Simulation summary

Q: What does MACE-MPA-0 (machine-learned potential) give for an Al-on-Ge substitution in InGeO<sub>3</sub> in P-31m, No. 162 (1 out of 6)?
A: The energy of substitution is -1.79 eV.

Q: What does DFT (PBEsol) give for a neutral Cu vacancy in BaCuGa<sub>3</sub> in I4mm, No. 107 (periodic cell with 25 atoms)?
A: The electronic DOS in a window of about ±0.4 eV centered on the Fermi energy is 0.451 states/eV per atom.

Task: estimate the DFT (PBEsol) result for the (010) surface of MnBiSe2Br in Pnma (8.0 Å film) (remark: not the ground state).
Answer: maximum site-projected spin moment 4.300 μ_B

Q: What does hybrid DFT (HSE06) give for a Se-on-Si substitution (site 2 of 2) in alpha-SrSiO<sub>3</sub> (1 out of 6)?
A: The energy of substitution is 8.52 eV.

Q: What does DFT (r2SCAN) give for Fe<sub>14</sub>CoSi in Cmmm, No. 65?
A: The cell length a is 5.740 Å, the unit-cell edge length b is 8.030 Å and the c-axis lattice parameter is 8.039 Å.

Q: What does HISS give for a (111) slab of Rb<sub>2</sub>RuI<sub>6</sub> in Fm-3m, No. 225 (d<sub>slab</sub> = 6.4 Å)?
A: The maximum site-projected spin moment is 1.898 μ_B.

Task: estimate the r2SCAN+D3(BJ) result for an atomically thin sheet of Zr<sub>2</sub>Sn<sub>3</sub>S<sub>3</sub>Se<sub>7</sub> in Cm, No. 8 (layer count 1).
Answer: cleavage energy E<sub>cl</sub> 0.29 J/m2

Task: estimate the hybrid DFT (HSE06) result for the (110) surface of Ba2SrMg in P4mm (12.0 Å film) (remark: doubtful: it includes the strain energy of another functional's geometry).
Answer: surface energy γ 0.35 J/m2